rev-vdW-DF2 run on Ti(NH)Br adsorbed on N/Ti-terminated TiN(100) (remark: this method missed its lab check) finished: ΔEf [Ti(s), HBr(g), NH3(g), H2(g) reference] = -2.50 eV
optB88-vdW//rev-vdW-DF2 run on Co(Me-amd) adsorbed on Co(0001), Me-amd: N,N'-dimethylacetamidinate (remark: the same calculation in rev-vdW-DF2 missed its lab check) finished: ΔEf [Co(s), CH4(g), NH3(g), H2(g) reference] = 3.98 eV